First-principles data

crystal	system	functional	remark	result
H-covered 4H-SiC(11-20)	neutral Al atom on Si's site, 1.07 nm² cell	RPBE//r2SCAN+rVV10	r2SCAN+rVV10 missed its lab check	segregation energy from the fifth atomic layer to the top atomic layer (negative if favourable) 0.40 eV; segregation energy from the fifth atomic layer to the second atomic layer (negative if favourable) 0.10 eV; segregation energy E_seg in the third atomic layer relative to the fifth (negative if favourable) 0.00 eV; segregation energy from the fifth atomic layer to the fourth atomic layer (negative if favourable) 0.00 eV; segregation energy from the fifth atomic layer to the top atomic layer, with that site's H gone to the gas as ½ H2 (negative if favourable) -0.62 eV
bare GaN(112̄0)	neutral Zn atom on Ga's site, 1.14 nm² surface cell	RPBE//r2SCAN+rVV10	r2SCAN+rVV10 missed its lab check; may include the trapping of the dopant's carrier	segregation energy from the fifth atomic layer to the top atomic layer (negative if favourable) -0.52 eV; segregation energy from the fifth atomic layer to the second atomic layer (negative if favourable) 0.01 eV; segregation energy E_seg in the third atomic layer relative to the fifth (negative if favourable) -0.07 eV; segregation energy from the fifth atomic layer to the fourth atomic layer (negative if favourable) 0.15 eV
hydrogen-covered (0001) surface of 4H-SiC	neutral N atom on Si's site, 0.98 nm² supercell	rev-vdW-DF2//r2SCAN+rVV10	r2SCAN+rVV10 missed its lab check; includes a rearrangement of the surface; the dopant has lost some of that site's bonds	segregation energy from the fifth atomic layer to the top atomic layer (negative if favourable) -1.86 eV; segregation energy from the fifth atomic layer to the third atomic layer (negative if favourable) -0.29 eV
bare GaN(112̄0)	neutral Mg atom on Ga's site, 1.14 nm² surface cell	rev-vdW-DF2//r2SCAN+rVV10	r2SCAN+rVV10 missed its lab check; may include the trapping of the dopant's carrier	segregation energy from the fifth atomic layer to the top atomic layer (negative if favourable) -0.49 eV; segregation energy from the fifth atomic layer to the second atomic layer (negative if favourable) 0.07 eV; segregation energy E_seg in the third atomic layer relative to the fifth (negative if favourable) -0.09 eV; segregation energy from the fifth atomic layer to the fourth atomic layer (negative if favourable) 0.04 eV
hydrogen-covered (0001̄) surface of 4H-SiC	neutral S atom on C's site, 0.98 nm² supercell	r2SCAN+rVV10	this method missed its lab check; other bonds change too; the dopant has lost some of that site's bonds	segregation energy from the fifth atomic layer to the top atomic layer (negative if favourable) -1.68 eV
hydrogen-covered 4H-SiC(112̄0)	neutral B atom on Si's site, 1.07 nm² surface cell	HSE06-D3(BJ)//r2SCAN+rVV10	r2SCAN+rVV10 missed its lab check; its electronic state is in doubt; may include the trapping of the dopant's carrier	segregation energy from the fifth atomic layer to the top atomic layer (negative if favourable) -1.02 eV; segregation energy E_seg in the third atomic layer relative to the fifth (negative if favourable) -0.02 eV; segregation energy from the fifth atomic layer to the fourth atomic layer (negative if favourable) -0.01 eV; segregation energy from the fifth atomic layer to the top atomic layer, with that site's H gone to the gas as ½ H2 (negative if favourable) -2.54 eV
clean cation-polar (A) GaAs(111)-2×2 surface	neutral Al atom on Ga's site, 1.66 nm² surface cell	HSE06-D3(BJ)//r2SCAN+rVV10	r2SCAN+rVV10 missed its lab check	segregation energy from the fifth atomic layer to the top atomic layer (negative if favourable) 0.25 eV; segregation energy E_seg in the third atomic layer relative to the fifth (negative if favourable) -0.02 eV
bare AlN (112̄0) surface	neutral Y atom on Al's site, 1.07 nm² supercell	r2SCAN+rVV10	this method missed its lab check	segregation energy from the fifth atomic layer to the top atomic layer (negative if favourable) -2.54 eV; segregation energy from the fifth atomic layer to the second atomic layer (negative if favourable) -0.39 eV; segregation energy from the fifth atomic layer to the third atomic layer (negative if favourable) -0.23 eV; segregation energy from the fifth atomic layer to the fourth atomic layer (negative if favourable) 0.04 eV
bare AlN (112̄0) surface	neutral Ge atom on Al's site, 1.07 nm² supercell	RPBE//r2SCAN+rVV10	r2SCAN+rVV10 missed its lab check; the reference has a trapped carrier, so it depends on that one's depth	segregation energy from the fifth atomic layer to the top atomic layer (negative if favourable) -2.24 eV; segregation energy from the fifth atomic layer to the second atomic layer (negative if favourable) -0.67 eV; segregation energy from the fifth atomic layer to the third atomic layer (negative if favourable) -0.48 eV; segregation energy from the fifth atomic layer to the fourth atomic layer (negative if favourable) -0.19 eV
hydrogen-covered (0001) surface of 4H-SiC	neutral As atom on Si's site, 0.98 nm² supercell	rev-vdW-DF2//r2SCAN+rVV10	r2SCAN+rVV10 missed its lab check; a state is metallic, and so sensitive to the k-mesh	segregation energy from the fifth atomic layer to the top atomic layer (negative if favourable) -0.22 eV; segregation energy from the fifth atomic layer to the third atomic layer (negative if favourable) -0.01 eV; segregation energy from the fifth atomic layer to the top atomic layer, with that site's H gone to the gas as ½ H2 (negative if favourable) -2.23 eV